According to DFT (PBEsol), defect chalcopyrite ZnGa2Se4 in I-4, No. 82 (remark: doubtful) has a density of 5.251 g/cm³ and a mean distance to the nearest neighbour of 2.427 Å. In experiments on ZnGa2Se4 (I-4), the density is 5.21 g/cm³ (defect chalcopyrite, structure uncertain).
According to DFT (PBEsol), lead silicide (Pb2Si) in Fm-3m, No. 225 has a density of 8.641 g/cm³, a mean distance to the nearest neighbour of 3.023 Å, a lattice constant a of 6.980 Å and a mean distance from the Pb site to its 4 nearest neighbours of 3.023 Å.
At the DFT (PBEsol) level, zincblende BeSe ([110] axis strained uniaxially by -2.4%) shows a density of 4.393 g/cm³, a mean distance to the nearest neighbour of 2.202 Å, a shortest distance from Se to its first shell of neighbours of 2.202 Å, a longest distance from Se to its first shell of neighbours of 2.220 Å and a mean transverse strain of 0.506 %. As measured, unstrained BeSe (zincblende, F-43m) has a density of 4.32 g/cm³ (calculated density).
According to DFT (PBEsol), YBi2O4F in P4/mmm has a density of 8.030 g/cm³, a mean distance to the nearest neighbour of 2.352 Å, a lattice constant a of 3.796 Å, a lattice constant c of 8.464 Å and a mean distance from the F site to its 20 nearest neighbours of 3.406 Å.